DFT results

Crystal  Symmetry  Functional  Im ε_inter at ħω = 0.5 eV  Im ε_inter at ħω = 0.75 eV  Im ε_inter at ħω = 1 eV  Im ε_inter at ħω = 1.25 eV  Im ε_inter at ħω = 1.5 eV  Im ε_inter at ħω = 2 eV
Zr₂PtSi₂  C2/m, no. 12  DFT-r2SCAN  60  33  25  26  24  21